Simulation summary

When SrMn3Ir4O12 (space group Im-3) is calculated with r²SCAN, the magnetic moment is 0.55 μB/atom.
We ran PBEsol on Co₃NiCu (space group R3m, rhombohedral) (-1.6% [0001] uniaxial strain) and found that its magnetic moment is 1.10 μB/atom.